gaseous SiF⁻ (triplet, anion of: fluorosilylidyne radical) was studied in ωB97M-V//ωB97X-D3(BJ) (remark: the singlet is spin-contaminated, so the true gap is probably about twice this), where its singlet energy relative to the triplet (without ZPE) equals 0.25 eV.
gaseous Ta(O)H (name: hydridooxotantalum) was studied in ωB97M-V//ωB97X-D3(BJ) (remark: the singlet is spin-contaminated, so the true gap may differ much; a ground state's spin is unsure), where its singlet energy relative to the triplet (without ZPE) equals 0.02 eV.
Within ωB97M-V//ωB97X-D3(BJ), gaseous PtOF⁻ (triplet, anion of: fluorooxoplatinum) (remark: the singlet is spin-contaminated, so the true gap is probably about twice this) is found to have a singlet energy relative to the triplet (without ZPE) of 0.35 eV.
Within PBE0-D3(BJ)//ωB97X-D3(BJ), gaseous Bi(SiH3) (name: (silyl)bismuth) (remark: the singlet is spin-contaminated, so the true gap is probably about twice this) is found to have a singlet energy relative to the triplet (without ZPE) of 0.30 eV.
Within PBE0-D3(BJ)//ωB97X-D3(BJ), gaseous TeOF3⁺ (triplet, cation of: trifluorooxotellurium) (remark: a ground state's spin is unsure) is found to have a singlet energy relative to the triplet (without ZPE) of 0.05 eV.
gaseous BMe(PH3) (name: methyl(phosphine)boron) was studied in B2GP-PLYP-D3(BJ)//ωB97X-D3(BJ) (remark: a ground state's spin is unsure), where its singlet energy relative to the triplet (without ZPE) equals 0.08 eV.
gaseous Hf(NCO)⁻ (triplet, anion of: (isocyanato)hafnium) was studied in ωB97M-V//ωB97X-D3(BJ) (remark: the singlet is spin-contaminated, so the true gap is probably about twice this), where its singlet energy relative to the triplet (without ZPE) equals 0.24 eV.
Within ωB97M-V//ωB97X-D3(BJ), gaseous TaCl2⁻ (triplet, anion of: tantalum dichloride) (remark: the singlet is spin-contaminated, so the true gap is probably about twice this; a ground state's spin is unsure) is found to have a singlet energy relative to the triplet (without ZPE) of 0.32 eV.
gaseous Ir(PH3)⁻ (triplet, anion of: (phosphine)iridium) was studied in B2GP-PLYP-D3(BJ)//ωB97X-D3(BJ) (remark: the singlet is spin-contaminated, so the true gap is probably about twice this; a ground state's spin is unsure), where its singlet energy relative to the triplet (without ZPE) equals 0.08 eV.
gaseous Mo(NtBu)Cl2 (name: (tert-butylimido)dichloromolybdenum) was studied in B2GP-PLYP-D3(BJ)//ωB97X-D3(BJ) (remark: the singlet is spin-contaminated, so the true gap is probably about twice this), where its singlet energy relative to the triplet (without ZPE) equals 0.13 eV.
Within B2GP-PLYP-D3(BJ)//ωB97X-D3(BJ), gaseous TiCpBr (name: bromo(cyclopentadienyl)titanium) (remark: the singlet is spin-contaminated, so the true gap is probably about twice this) is found to have a singlet energy relative to the triplet (without ZPE) of 0.36 eV.
Within ωB97M-V//ωB97X-D3(BJ), gaseous Ni(MeCp)F (name: fluoro(methylcyclopentadienyl)nickel) (remark: the singlet is spin-contaminated, so the true gap is probably about twice this) is found to have a singlet energy relative to the triplet (without ZPE) of 0.53 eV.